* Mg₄TiSnO₈ in F4̄3m, +4.5% shear, axes [110] and [001]: r²SCAN energy relative to the unstrained cell 7.102 meV/atom, shear stress 4.646 GPa
* InAl₂As₃ in P3m1, keeping the GaAl₂As₃ lattice: PET-MAD-S 1.6 (machine-learned potential) elastic constant C44 29.47 GPa
* NaLiC2 in Imm2: PBE+D4 calculated smallest direct gap 3.765 eV
* ordered AlP₀.₂₅As₀.₇₅ in P3m1: SevenNet-0 (machine-learned potential) (remark: without LO-TO splitting) highest zone-center phonon 398 cm-1
* ordered Cd₀.₅Zn₀.₅O in P3m1: PBEsol (remark: doubtful) shear modulus (Hill average) 22.99 GPa, Young's modulus (Hill average) 64.74 GPa, elastic constant C11 142.2 GPa, elastic constant C12 93.33 GPa, elastic constant C13 100.2 GPa, elastic constant C33 198.6 GPa
* trigonal barium silicide, +3% shear, axes [112̄0] and [0001]: PBE+D3 lowest optical phonon at the zone centre (negative if imaginary) 126.8 cm⁻¹
* ordered GaTe₀.₂₅Se₀.₅S₀.₂₅ in R3m, ε_biax = +3% in the (0001) plane: PBE+D3(BJ) strain normal to the (0001) plane -2.091 %
* Fe₃PtNi₂ in P4/mmm: PBE density of states within about 0.2 eV of the Fermi level 0.698 states/eV per atom, spin polarisation near the Fermi level -52.32 %, largest spin moment on one atom 2.745 μB